First-principles data

r2SCAN+rVV10 predicts that an inhibitor layer of 1,3-diisopropylimidazol-2-ylidene (bound by IiPr → C9H15N2* + ½ H2) on bare W(110) (1.48 nm² cell) (remark: this method missed its lab check on layers' densities and losses) has a reaction energy per added molecule (from 0 to 0.7 per nm²) of -3.84 eV, a reaction energy per added molecule (from 0.7 to 1.3 per nm²) of -3.65 eV and a reaction energy per added molecule (from 1.3 to 2 per nm²) of -1.72 eV.
BEEF-vdW on rev-vdW-DF2 geometries gives an ordered monolayer of the thiol C6H6S (R-SH → RS* + ½ H2, R = phenyl) on bare Cu(111) (remark: not checked against measurements; without the metal adatoms that real thiolates bind; a small difference, which magnifies errors) a reaction energy per added molecule (on going from 3.64 to 4.55 per nm², negative if favourable) of -0.3 eV and a reaction energy per added molecule (on going from 4.55 to 5.21 per nm², negative if favourable) of 1.7 eV.